With r²SCAN, we obtain for a Ti vacancy in a stack of amorphous HfO2 and amorphous SiO2 between TiN(001) electrodes with 1.7 more O per nm² (4.2 Å inside the electrode from interface 1 (with the amorphous HfO2), at a site bonded to 6 N, 8.6×10¹³ per cm²) (remark: one site in one model; not checked against measurements) an E_f(EF = EF,electrode) relative to hcp Ti of 3.00 eV.

With HSE06, we obtain for Si on Hf's site in a stack of monoclinic HfO2(010) between Mo(110) electrodes with 5.6 more O per nm² (10.6 Å from the electrode's outer plane at interface 2, in the monoclinic HfO2, at a site bonded to 7 O, 9.4×10¹³ per cm²) (remark: one site in one model; a hybrid's energy for a metal is a doubtful reference; not checked against measurements) a defect formation energy at the Fermi level of the electrode, relative to Si and hcp Hf of 4.61 eV.

With LAK, we obtain for Cl at O's lattice site in an m-HfO2(010) stack between TiN(001) electrodes, excess O 3.7 nm⁻² (in m-HfO2, 10.2 Å from the outermost atomic plane of the electrode at interface 1, coordinated by 3 Hf, 9.4×10¹³ cm⁻²) (remark: one site in one model; includes a wider rearrangement of the stack; not checked against measurements) a formation energy at the metal gate Fermi level, chemical potentials from Cl2 and O2 molecules of 4.93 eV.

Calculations on V_O in TiN(001)/a-SiO2/TiN(001) with 1.7 additional O/nm² (N = 8.6×10¹³ cm⁻², a-SiO2 site coordinated to 2 Si, 6.2 Å from the electrode's outermost plane at interface 2) with LAK (remark: one site in one model; not checked against measurements) yield a defect formation energy, EF set by the metal electrode, μ from the total energy of the O2 molecule of 5.63 eV, an electrode scavenging energy for this O, substituting an interior N that is pushed to or towards the interface, negative if favorable of 3.43 eV, a ΔE(O at this site + existing V_N in electrode → O on the N site), negative if downhill of 1.11 eV and a ΔE for O transfer from this site to the nearest interface (negative = exothermic) of 1.30 eV.